Crystal; Space group; Case; Method; Remark; Result
Ca-doped wurtzite ZnO with Ca on 8.33% of cation sites; -; (0001)-oriented film at +1% biaxial strain, single Zn44Ca4O48 special quasirandom structure, lowest unconstrained polarization-switching path found for 48 formula units; r²SCAN+rVV10; not checked against measurements; polarisation switching barrier 54.5 meV per formula unit
gaseous SiMe2(NEtMe); -; name: (ethylmethylamido)dimethylsilicon; binary-encounter-Bethe (BEB) theory on G0W0 levels//ωB97X-D3(BJ); not checked against measurements; "total electron impact ionisation cross-section at 8 eV 0.251 Å²; total electron impact ionisation cross-section at 10 eV 0.773 Å²; total electron impact ionisation cross-section at 12 eV 1.53 Å²; total electron impact ionisation cross-section at 15 eV 3.61 Å²; total electron impact ionisation cross-section at 20 eV 8.61 Å²; total electron impact ionisation cross-section at 30 eV 15.6 Å²"
surface reaction CH2CCH_ads → CHCCH_ads + H_ads on tetragonal MoSi2(110) terminated by both Mo and Si atoms; -; -; harmonic transition-state theory on r²SCAN+rVV10//rev-vdW-DF2; the same calculation in rev-vdW-DF2 missed its lab check on barriers; "decadic logarithm of the forward rate coefficient in s⁻¹ at 200 °C 4.8; decadic logarithm of the forward rate coefficient in s⁻¹ at 300 °C 6.2; decadic logarithm of the forward rate coefficient in s⁻¹ at 400 °C 7.2; log₁₀(k_−1/s⁻¹), reverse step, per site with θ = 1 for each reacting adsorbate, T = 300 °C 7.6"
hexagonal germanium oxide; -; Al–Si complex (Al_{Ge}–Si_{Ge}), charge +1, spin 1, about C1 symmetry, nucleus: Si with 4 O at 1.60 to 1.70 Å, part of the defect, 4.53 Å from the atom with the most spin; PBEsol on HSE06 geometries; the isotropic part lacks core polarization; "Si-29 contact hyperfine constant 11.5 MHz; anisotropic ²⁹Si hyperfine constant b (A∥ = a + 2b) -0.22 MHz"
θ-Al2O3; C2/m; Si on Al's site, charge 0, spin 1/2, on the Al site with 4 O at a mean 1.77 Å, about C1 symmetry, nucleus: O with 1 Si at 1.75 Å and 3 Al at 1.99 to 2.07 Å, 1.75 Å from the atom with the most spin; hybrid DFT (HSE06); this charge is never the stable one; "¹⁷O A_iso -115 MHz; ¹⁷O dipolar hyperfine coupling T (A∥ = a_iso + 2T) -9.63 MHz; ¹⁷O C_Q -2.97 MHz; EFG asymmetry (V_xx − V_yy)/V_zz 0.27; Voronoi atomic spin population ρ 0.078 electrons; local s-channel spin population (PAW-sphere projection) 0.012 electrons"
a-InGaZnO (In:Ga:Zn = 4:2:3); -; "O atom (bonded to 2 In, 1 Ga and 1 Zn; 3.19 Å from the defect) at an O vacancy (charge 0; the missing O was bonded to 1 In, 1 Ga and 1 Zn; nearest metals Ga at 1.7 Å, Zn at 1.9 Å, In at 2.4 Å, Zn at 3.0 Å and Zn at 3.5 Å)"; HSE06 on r²SCAN geometries; "such values missed their lab check; a learned potential made the glass"; ¹⁷O QCC (C_Q) 3.31 MHz
amorphous gallium zinc oxide with an atomic Ga:Zn ratio of 1:2; -; "Zn atom (bonded to 4 O; 3.45 Å from the defect) at interstitial H (charge -1; as a hydroxyl; nearest metals Zn at 2.2 Å, Zn at 2.4 Å, Zn at 2.4 Å, Zn at 2.5 Å and Zn at 2.6 Å)"; DFT (r2SCAN); "such values missed their lab check; a learned potential made the glass; metals trap two of the electrons, and in HSE06 such forms are almost never as stable as charge +1; includes a lasting rearrangement of the glass"; "⁶⁷Zn NQCC (C_Q) 23.7 MHz; electric-field-gradient (EFG) asymmetry η 0.76"
near-interfacial Si-site C in the SiO2/4H-SiC(11-20) system; -; at a depth of 2.0 Å in amorphous SiO2 from interface 2, with 1 C and 3 O nearest neighbors; DFT (r2SCAN); "one site in one model; includes a wider rearrangement of the stack; not converged with the cell's size; its depth differs with its charge; the same calculation in HSE06 missed its lab check"; "U_eff (q = 0) 1.89 eV; U_eff (q = -1) -0.04 eV"
In3AlAs4; P-43m; interstitial Pt, an ordered alloy; hybrid DFT (HSE06); -; "shortest Pt–As bond length, q = +1 2.40 Å; shortest Pt–Al bond length, q = 0 2.50 Å"
CH2C* → CHC* + H* on C-precovered, Al-terminated Al3Ti(110) (10.7 C/nm²); -; surface cell area 1.4 nm²; optB88-vdW//rev-vdW-DF2; "the same calculation in rev-vdW-DF2 missed its lab check on clean surfaces' barriers; the surface itself rearranges; the layer rearranges into a lower form than its reference; the layer has a lower arrangement that the search missed; counts from the reactant's rearranged layer; may include a further rebuilding of the surface"; E_a from the adsorbed reactant 0.63 eV
dangling bond on a Si atom bonded to three O atoms, near the interface of nitrided SiO2 on Si0.75Ge0.25(110) strained to Si; -; 6.1 Å into the amorphous SiO2 from interface 1, total charge +1, reaction: Si-H + H on an anion → bare Si + H2; r²SCAN + transition-state theory with a kT/h prefactor; "one path at one site in one model; the same calculation in HSE06 missed its lab check"; "log10 of the zero-point-energy-corrected forward reaction frequency in Hz (s⁻¹) at 125 °C 8.5; log10 of the zero-point-energy-corrected forward reaction frequency in Hz (s⁻¹) at 400 °C 10.5; log10 of the reverse-reaction rate per second with zero-point vibrational energy correction, 125 °C 10.9; log10 of the reverse-reaction rate per second with zero-point vibrational energy correction, 400 °C 11.9"
4H-carborundum; -; vanadium dopant on a Si site complexed with a vacancy on the C sublattice, hh configuration (C at an h site, Si at an h site), magnetic moment 2 μB in charge state +1 and 1 μB in charge state 0; HISS; "the spin is unsure; such values missed their lab check"; "relaxation energy in charge state +1, from the equilibrium geometry of charge state 0 0.57 eV; Huang–Rhys factor in charge state +1, starting from the geometry of charge state 0 13; 1D effective phonon energy ħΩ, charge +1, +1/0 CCD 40 meV; relaxation energy in charge state 0, from the equilibrium geometry of charge state +1 0.56 eV; Huang–Rhys factor in charge state 0, starting from the geometry of charge state +1 12; 1D effective phonon energy ħΩ, charge 0, +1/0 CCD 41 meV"
amorphous SiO2 with an amorphous Al2O3 overlayer; -; "O atom (bonded to 2 Si at 1.69 to 1.73 Å and 1 Al at 1.92 Å; 5.0 Å from the defect's centre; 2.6 Å into the amorphous SiO2 from the interface) at an O vacancy (charge +2; 0.5 Å into the amorphous Al2O3 from the interface) in a stack"; HSE06 ΔSCF; "atoms' shifts narrowly missed their lab check; one small model of the interface; includes a wider rearrangement of the stack"; O 1s CLS vs. the same atom with the defect absent 2.33 eV
α-cristobalite SiO2(101) with 4.9 single silanols per nm²; -; "etch step (*O)SiF3 + HBr(g) → *OH + SiBrF3(g) (HBr breaking the last Si-O back bond; once the site has reacted with 2 HF), 1.63 nm² cell"; r²SCAN+rVV10; the saddle covers only a later part of the step; zero-point contribution to the activation barrier measured from the adsorbed reactant 0.02 eV
adsorbed NO on Me-amd-precovered (2.5 nm⁻²) Ir(111); -; 1.61 nm² cell, Me-amd: N,N'-dimethylacetamidinate; RPBE//rev-vdW-DF2; the same calculation in rev-vdW-DF2 missed its lab check on clean surfaces; adsorption energy ΔE_ads (exothermic negative) -1.80 eV
gaseous Hf(iPr)(NMe2)3; -; name: tris(dimethylamido)(isopropyl)hafnium; ωB97X-D3(BJ); -; "Hf–C distance (center to ligand) 2.263 Å; Hf–N distance (center to ligand) 2.035 Å; smallest angle subtended at hafnium by its carbon and nitrogen neighbours 105 deg; max. bond angle C-Hf-N 108 deg; narrowest N–Hf–N angle 112 deg; largest angle subtended at Hf by two N atoms 113 deg"
cubic yttrium(III) oxide; -; Si–Zr complex (Si_{Y}–Zr_{Y}), charge 0, on the Y site with 6 O at 2.25 to 2.33 Å, atom: Zr with 6 O at 2.04 to 2.25 Å, part of the defect; r²SCAN ΔSCF; such values missed their lab check, which had only other elements; initial-state component of the Zr 3d XPS chemical shift, referenced to zirconium substituting for yttrium in the +1 charge state -0.61 eV
bare wurtzite ZnO(10-10); -; "etch step *ZnCl + HCl(g) → *ZnCl-Cl + H (on 1 O), where Cl is shared with Zn (HCl splitting its H-Cl bond; once the site has reacted with 1 HCl), 1.34 nm² cell"; r²SCAN+rVV10; -; zero-point energy difference, product minus isolated reactants 0.14 eV
a-InGaZnO (In:Ga:Zn = 10:1:1); -; "O atom (bonded to 4 In; 3.97 Å from the defect) at interstitial H (charge -1; as H on metal; nearest metals In at 1.8 Å, In at 2.6 Å, In at 2.9 Å, In at 3.0 Å and In at 3.1 Å)"; HSE06 on r²SCAN geometries; "such values missed their lab check; a learned potential made the glass; the structure isn't a minimum in HSE06; usually not the lowest form at this charge"; ¹⁷O QCC (C_Q) -1.60 MHz
initially clean Si(100)-p(2×2) (asymmetric dimers) with 8.5 Br/nm² added; -; recoil ejection of Br from the surface, Br recoil perpendicular to and away from the surface, outermost site, 1 Br–Si surface bond, cell area 1.18 nm², 0 K; r²SCAN molecular dynamics; this method missed its lab check on differences between elements' cohesive energies; E_th for ejection of Br as Br3Si 3.58 eV
C (carbon); Fd-3m; O on a lattice site (O_{C}), N↑ − N↓ equivalent to 0 μB at q = +2 and 1 μB at q = +1; hybrid DFT (HSE06); such energies were too low in their lab check; "vertical emission energy for radiative electron capture at charge state +2 4.13 eV; E_abs for hole photoemission to the valence band from q = +2 (vertical) 1.17 eV"
c-boron nitride; -; Mn dopant on a B site (Mn_{B}); r²SCAN with HSE06 band edges; "less sure for a partly filled d or f shell; the host's gap may be too narrow; this method missed its lab check"; "(2+/+) thermodynamic transition level above the valence band edge 0.88 eV; (2+/+) thermodynamic transition level below the conduction band edge 4.91 eV; (+/0) thermodynamic transition level above the valence band edge 2.29 eV; (+/0) thermodynamic transition level below the conduction band edge 3.50 eV; (0/-) thermodynamic transition level above the valence band edge 3.30 eV; (0/-) thermodynamic transition level below the conduction band edge 2.49 eV"
single Sn adatom on the W(211) surface; -; -; RPBE; the same calculation in r2SCAN+rVV10 missed its lab check on barriers; "adatom migration barrier for hopping in the most favorable direction 0.301 eV; activation energy for surface diffusion by hopping, second-lowest-barrier direction 1.308 eV"
surface dissociation step Al(C2H5)F* + * → Al(C2H5)* + F* on Al/Ru-terminated RuAl(110); -; -; optB88-vdW//rev-vdW-DF2; "the same calculation in rev-vdW-DF2 missed its lab check; the top lies below the separated reactants or products"; E_a from the adsorbed reactant 0.44 eV